Simulation summary

When [Ti(C2H7O7P2)(OH)(H2O)3]2+ in water (octahedral, singlet, ligand bound by 2 phosphoryl O, protonated at alcohol O and phosphoryl O ×3; ligand, in any protonation state: 1-hydroxyethane-1,1-diphosphonate) is calculated with ωB97M-V/SMD//B3LYP-D4 with no outer waters, the IAO net charge q(Ti) is 1.53 e, the intrinsic atomic orbital charge on the 1-hydroxyethane-1,1-diphosphonate ligand is -0.12 e, the IAO fragment charge of the hydroxido ligand is -0.14 e, the mean IAO fragment charge per aquo ligand is 0.24 e and the IAO charge on the most positive H is 0.461 e.